Calculated properties

compound; symmetry; theory; result
C7H7CoNO6; C2/c; r²SCAN+rVV10; "nearest-neighbour bond length d(H–O) 0.98 Å; nearest-neighbour bond length d(H–C) 1.08 Å; nearest-neighbour bond length d(C–O) 1.26 Å; nearest-neighbour bond length d(N–C) 1.34 Å; C–C nearest-neighbor distance 1.39 Å; nearest-neighbour bond length d(Co–O) 2.07 Å"
BaCuAmS3; Cmcm; r²SCAN; "nearest-neighbour bond length d(Cu–S) 2.32 Å; nearest-neighbour bond length d(Am–S) 2.75 Å; nearest-neighbour bond length d(Ba–S) 3.18 Å"
EuAg5In; Pnma; r²SCAN; "Ag–Ag nearest-neighbor distance 2.76 Å; nearest-neighbour bond length d(Ag–In) 2.76 Å; nearest-neighbour bond length d(Eu–Ag) 3.22 Å"
PuFeZn2H8; P-3m1; r²SCAN; "nearest-neighbour bond length d(Fe–H) 1.56 Å; nearest-neighbour bond length d(Zn–H) 1.80 Å; nearest-neighbour bond length d(Pu–H) 2.43 Å"
V5Mo2; C2/m; r²SCAN; "nearest-neighbour bond length d(V–Mo) 2.55 Å; V–V nearest-neighbor distance 2.56 Å"
Ag2AuZn6; C2/m; r²SCAN; "nearest-neighbour bond length d(Ag–Zn) 2.63 Å; nearest-neighbour bond length d(Au–Zn) 2.63 Å"
Heusler Ru2TaAl; Fm-3m; r²SCAN; "nearest-neighbour bond length d(Ru–Al) 2.66 Å; nearest-neighbour bond length d(Ru–Ta) 2.66 Å"
CsHgBr3; C2/c; r²SCAN+rVV10; "nearest-neighbour bond length d(Hg–Br) 2.52 Å; nearest-neighbour bond length d(Cs–Br) 3.62 Å"
PdAu2Zn8; Imm2; r²SCAN; "Zn–Zn nearest-neighbor distance 2.52 Å; nearest-neighbour bond length d(Au–Zn) 2.58 Å; nearest-neighbour bond length d(Pd–Zn) 2.61 Å"
Hf5O2N5; Cm; r²SCAN; "nearest-neighbour bond length d(Hf–N) 2.05 Å; nearest-neighbour bond length d(Hf–O) 2.17 Å"
Nb2InC; R3m; r²SCAN; "nearest-neighbour bond length d(Nb–C) 2.19 Å; nearest-neighbour bond length d(Nb–In) 3.03 Å"
MgPd3Sb; P2/m; r²SCAN; "nearest-neighbour bond length d(Pd–Sb) 2.62 Å; nearest-neighbour bond length d(Mg–Pd) 2.68 Å; Pd–Pd nearest-neighbor distance 2.72 Å"
Au2SnAs; R-3m; r²SCAN; "nearest-neighbour bond length d(Au–As) 2.69 Å; nearest-neighbour bond length d(Au–Sn) 2.84 Å"
CuPtSbS2; Cmc21; r²SCAN; "nearest-neighbour bond length d(Cu–S) 2.25 Å; nearest-neighbour bond length d(Pt–S) 2.45 Å; nearest-neighbour bond length d(Sb–S) 2.46 Å"
Sc4GaSbN; Cmcm; r²SCAN; "nearest-neighbour bond length d(Sc–N) 2.16 Å; nearest-neighbour bond length d(Sc–Ga) 2.91 Å; nearest-neighbour bond length d(Sc–Sb) 2.92 Å"
FrK3Te2; Pmc21; r²SCAN+rVV10; "nearest-neighbour bond length d(K–Te) 3.37 Å; nearest-neighbour bond length d(Fr–Te) 3.84 Å"